Calculated properties

## thermal ALD of Cu on Cu(111) with an [Cu(Me-amd)]2 half-cycle then a N₂H₄ half-cycle, doses: 10 Pa for 2 s then 100 Pa for 10 s, with 5 s purges, Me-amd: N,N'-dimethylacetamidinate
a mean-field microkinetic model on r2SCAN+rVV10//rev-vdW-DF2 (worse than guessing on published processes) results
remark: this model missed its lab check; the precursor already loosens a ligand as it lands; the model has no sink for the precursor's carbon, so any that stays limits growth; unlimited, CVD-like growth from an endless supply of gas
net Cu deposition per ALD cycle at 100 °C: 1.7 atoms/nm²
net Cu deposition per ALD cycle at 200 °C: 72 atoms/nm²
net Cu deposition per ALD cycle at 300 °C: 34000 atoms/nm²

## thermal ALD of CuAl2 on Al-terminated θ-CuAl2(001) from Cu(hfac)2, then AlH(CH3)2, doses: 10 Pa for 2 s then 100 Pa for 10 s, with 5 s purges, hfac: hexafluoroacetylacetonate
a mean-field microkinetic model on optB88-vdW//rev-vdW-DF2 (worse than guessing on published processes) results
remark: this model missed its lab check; the precursor already loosens a ligand as it lands; the model has no sink for the precursor's carbon, so any that stays limits growth; saturation is unsure, as dense layers rebuild the surface; growth, off the film's composition, with solid C favoured; the co-reactant alone keeps depositing its own metal; the cycles swing, perhaps falsely, and their mean is taken
net Cu deposition per ALD cycle at 200 °C: 0.23 atoms/nm²